Formula  Space group  Case  Functional  Remark  Result
rhombohedral SrNiAuCd  #160  +4.5% biaxial (11-20) strain at constant perpendicular cell length  r2SCAN+SOC  -  calculated band gap 0.00 eV
trigonal MgCd4ZnTe6  #156  -  N12-SX  -  calculated smallest direct gap 1.706 eV
trigonal BaPBiO6  #149  -  r2SCAN  without LO-TO splitting  highest zone-center phonon frequency 713 cm-1
trigonal Ga5AlP4As2  #156  -  PET-MAD-S 1.6 (machine-learned potential)  -  formation energy -0.36 eV/atom